Simulation summary

Formula	Case	Method	Remark	Result
parallel bilayer GaSe with AbbA BccB stacking	in-plane lattice strained +2% along both axes, site letters run upward, cations lowercase and anions uppercase	rev-vdW-DF2	not checked against measurements	VBM energy with the top-side vacuum level set to zero -5.612 eV; conduction band edge with respect to the vacuum level above the slab -4.652 eV
AbC BaC-stacked SnSSe on ZrSe2, with SnSSe ordered S-Sn-Se from the bottom	bottom-up stacking notation, uppercase anions, strained into a commensurate 1×1 cell	HSE06 on r2SCAN+rVV10 geometries	not checked against measurements	vacuum-aligned VBM at Γ (upper-side vacuum) -5.875 eV; contribution of layer 1 from the bottom to the valence band maximum 100 %; contribution of layer 2 from the bottom to the valence band maximum 0.00 %; vacuum-aligned CBM at M (top-side vacuum reference) -4.976 eV; wavefunction weight on layer 1 from the bottom at the conduction band edge Ec 32 %; wavefunction weight on layer 2 from the bottom at the conduction band edge Ec 68 %
a bilayer of SnSSe (S-Sn-Se from the bottom) on SnSSe (Se-Sn-S from the bottom) in AcB CbA stacking	sites lettered from the bottom, anions in capitals	rev-vdW-DF2	not checked against measurements	VBM energy with the top-side vacuum level set to zero -6.182 eV; conduction band edge with respect to the vacuum level above the slab -5.537 eV
AbC BaC-stacked ZrSSe on PtSe2, with ZrSSe ordered S-Zr-Se from the bottom	bottom-up stacking notation, uppercase anions, strained into a commensurate 1×1 cell	LDA	not checked against measurements	VBM energy with the top-side vacuum level set to zero -5.866 eV; conduction band edge with respect to the vacuum level above the slab -5.485 eV
vertically stacked bilayer of HfSSe over HfS2 (HfSSe ordered S-Hf-Se from below) in AbC AbC stacking	bottom-up stacking notation, uppercase anions, strained into a commensurate 1×1 cell	optB86b-vdW	not checked against measurements	VBM energy with the top-side vacuum level set to zero -5.790 eV; conduction band edge with respect to the vacuum level above the slab -5.283 eV
α-In2Se3-type In2S3 bilayer with AbBcA BaCcB stacking and the fourfold-coordinated cations of both layers away from the interface	in-plane lattice strained -4% along both axes, site letters run upward, cations lowercase and anions uppercase	optB86b-vdW	not checked against measurements; a layer's own planes slip at some shifts, so it may keep its form only by symmetry	VBM energy with the top-side vacuum level set to zero -5.366 eV; conduction band edge with respect to the vacuum level above the slab -4.378 eV
monolayer AlInTe3 in the α-In2Se3 structure with atomic sequence Te–Al–Te–In–Te from bottom to top	reversed form (fourfold metal above) on the polar form's lattice, polar form being the one with its fourfold metal below	r2SCAN	not checked against measurements	VBM energy with the top-side vacuum level set to zero -4.910 eV; conduction band edge with respect to the vacuum level above the slab -3.574 eV
an antiparallel bilayer of H-WTe2 in AbA BaB stacking	sites lettered from the bottom, anions in capitals	rev-vdW-DF2 with spin-orbit coupling	not checked against measurements	K-point valence band edge referenced to the upper vacuum level -4.652 eV; contribution of layer 1 from the bottom to the valence band maximum 50 %; contribution of layer 2 from the bottom to the valence band maximum 50 %; E_CBM(0.60 Γ→K) − E_vac (top side) -3.855 eV; wavefunction weight on layer 1 from the bottom at the conduction band edge Ec 50 %; wavefunction weight on layer 2 from the bottom at the conduction band edge Ec 50 %